First-principles data

In3AlAs4 in I-42m was studied in r²SCAN+rVV10, where its shear modulus G equals 32 GPa and its E-modulus equals 82 GPa.

TlPd8Te2 in C2/m was studied in r2SCAN, where its net magnetic moment μ equals 0.0 μ_B/atom.

Within r2SCAN, trirutile zinc antimonate is found to have a mean specific surface energy of the Wulff polyhedron of 1.391 J/m^2, a relative area of the most exposed facet family in the Wulff construction of 33 %, a flatness of the minimum-surface-energy crystal shape of 1, an elongation of the Wulff shape of 1.26, a Wulff shape sphericity Ψ of 0.94 and a nanoparticle formation energy (size 5 nm) of -1.478 eV/atom.

Within HSE06, Hg2MgSe2S in Cmc2_1 is found to have a mean atomic volume of 27 Å³ per atom.

Within learned potential, on a structure that it relaxed and DFT didn't, an InNi2Ge(012) slab in P2_1/m is found to have an E_ads of CO (MLIP energy and geometry, no DFT relaxation) of -1.17 eV.

Within r²SCAN+rVV10, the (100) surface of ZnSc2O4 in Fd-3m is found to have a VBM depth below vacuum (semi-local functional) of 5.95 eV and an electron affinity at the semilocal level of 2.30 eV.

A neutral O vacancy defect in terbium cobaltite in Pnma was studied in r²SCAN+rVV10 (remark: 4f moments left out), where its net moment change per monovacancy (ΔM_vac) equals 6 μB.

Nb3K2Se6 in Amm2 was studied in r2SCAN, where its net magnetic moment μ equals 0.0 μ_B/atom.

Cu28TmLa3O48 in Fm-3 (element: Tm) was studied in r²SCAN+U, harmonic, where its RMS displacement of Tm along one axis at 298 K (r2SCAN+U) equals 0.077 Å.

LiGeTaO5 in P2_1/c was studied in r2SCAN, where its heat of formation equals -2.5 eV/atom.

Within r2SCAN, Ti2SrO5 in Pmmn is found to have a calculated E_gap of 3.6 eV.

A neutral Ge vacancy defect in CrB-type YGe was studied in r2SCAN, where its vacancy formation energy of the most electronegative element equals 2.53 eV and its net moment change per monovacancy (ΔM_vac) equals 0.00 μB.

Within r2SCAN, Pt7Ir in Fm-3m is found to have a heat of formation of 0.0 eV/atom.

CuSF in P-1 was studied in r2SCAN, where its heat of formation equals -1.0 eV/atom.

Within r²SCAN+U, MoTaCa2O6 in P2_1/m is found to have a maximum local magnetic moment of 1.62 μB, a μ0M of 0.00 T and a min(E_non-FM) − EFM of -53 meV per magnetic atom.

Within HSE06, ZrPdF6 in Fm-3m is found to have a mean atomic volume of 18 Å³ per atom.